Simulation summary

CaMg5As4 (P-3m1), at 300 K; r2SCAN meta-GGA; κ_L along a 2.3 W/m-K; κ_L along b 2.3 W/m-K; lattice thermal conductivity along the c axis 2.1 W/m-K